Calculated properties

DD-PBE0 on HSE06 geometries gives the C_O–Ta_Zr pair in monoclinic ZrO2 in P21/c, #14 (charge 0, spin 1/2, on the O site with 4 Zr at a mean 2.21 Å, about C1 symmetry, nucleus: Zr with 6 O at 2.04 to 2.31 Å and 1 C at 2.25 Å, 2.25 Å from the atom with the most spin) (remark: hardly checked against measurements for such a metal; this charge is never the stable one; the isotropic part lacks core polarization) an anisotropic component (A∥ − A_iso)/2 of the ⁹¹Zr hyperfine tensor of -6.06 MHz.